{"compound": "4H-SiC", "space_group": "P63mc", "system": "Cl on C's site, 4H polytype, hexagonal (h) C site, neutral, 1 unpaired electron, 1e20 defects/cm³, averaged over directions", "method": "PBEsol (partly with r2SCAN force constants) + T-matrix and Boltzmann transport", "remark": "the same calculation in r2SCAN missed its lab check; leaves out scattering by the defect's spin or reorientation; from a small supercell, whose images affect the defect strongly", "lattice contribution to thermal conductivity at 300 K including boundary scattering with Lb = 20 nm [W/(m·K)]": 22.9, "lattice contribution to thermal conductivity at 300 K including boundary scattering with Lb = 100 nm [W/(m·K)]": 45.8, "lattice contribution to thermal conductivity at 300 K including boundary scattering with Lb = 1000 nm [W/(m·K)]": 85.8}